DFT results

Q: What does r2SCAN+rVV10 give for SbSc5Te4 (Immm)?
A: The n(Sc 3d) per atom summed over filled states is 2.0, the centre of gravity of the occupied Sc 3d states with respect to the Fermi energy is -2.83 eV, the n(Sb 5s) per atom summed over filled states is 1.6, the centre of gravity of the occupied Sb 5s states with respect to the Fermi energy is -10.22 eV, the n(Sb 5p) per atom summed over filled states is 4.1 and the centre of gravity of the occupied Sb 5p states with respect to the Fermi energy is -3.23 eV.

Task: estimate the r2SCAN meta-GGA result for the iridium platinum germanide IrPtGe (F-43m).
Answer: n(Ir 5d) per atom summed over filled states 8.1, centre of gravity of the occupied Ir 5d states with respect to the Fermi energy -2.69 eV, n(Pt 5d) per atom summed over filled states 9.0, centre of gravity of the occupied Pt 5d states with respect to the Fermi energy -3.74 eV, n(Ge 4s) per atom summed over filled states 1.4 and centre of gravity of the occupied Ge 4s states with respect to the Fermi energy -10.22 eV